| Crystal | Space group | Case | Theory | Atomic volume [Å³/atom] |
|---|---|---|---|---|
| NbZr$_2$HfO$_8$ | No. 166 | at 7.5 GPa | r2SCAN+rVV10 | 10.4 |
| BiNaSeTe | No. 160 | - | PET-MAD-S 1.6 (machine-learned potential) | 30.0 |
| Ga$_2$TeSe | No. 160 | - | MACE-MPA-0+D3(BJ) (machine-learned potential) | 27.0 |
| hexagonal SnTi$_3$ | - | - | GGA-PBEsol | 17.3 |
| La$_2$I$_3$Br$_3$ | No. 174 | -1% biaxial strain in the (11-20) plane | GGA-PBEsol | 33.4 |
| WZr$_3$HfC$_5$ | No. 160 | +3% uniaxial strain along [11-20] | GGA-PBEsol | 12.2 |
| TaHfC$_2$ | No. 115 | -2% biaxial strain in the (100) plane | PET-OMat-S (machine-learned potential) | 14.7 |
| ZnPbH$_4$ | No. 123 | - | GGA-PBE | 11.2 |